crystal & space group & case & functional & WF [eV] \\
\hline
YScVFe$_3$(10-10) slab & P6$_3$mc & - & DFT (r2SCAN) & 3.11 \\
Bi$_2$SnSb$_2$Se$_4$(01-13) slab & P-3m1 & - & r2SCAN+rVV10 & 4.30 \\
ScSnO$_2$(01-18) slab & R-3m & - & DFT (r2SCAN) & 3.85 \\
ScNi$_2$Pd$_4$(1 7 1) slab & Cmmm & - & DFT (PBEsol) & 4.75 \\
half-Heusler MgCuSb & F-43m & (100) surface & DFT (PBEsol) & 4.06 \\
ZrFe$_3$Co$_8$Al$_4$(1 0 1) slab & I4/mmm & - & DFT (r2SCAN) & 3.88 \\
Y$_2$NiAs$_2$(10-12) slab & P6$_3$/mmc & no spin & DFT (r2SCAN) & 2.99 \\
MgBeSi$_2$(1 0 0) slab & P4$_2$/nmc & - & DFT (r2SCAN) & 3.60 \\